Calculated properties

1. Ga3Ta2Zr3C (#63): r²SCAN shear modulus μ 89 GPa, elastic modulus (E) 222 GPa